DyPdPb [P-62m]; r2SCAN; dysprosium phonon band centre 90 cm⁻¹; palladium phonon band centre 103 cm⁻¹; lead phonon band centre 90 cm⁻¹